Computed values

* SrNbO3 [R-3c], (11-20) surface, 8.5 Å film: LDA (remark: doubtful: it includes the strain energy of another functional's geometry) surface energy σ 1.70 J m-2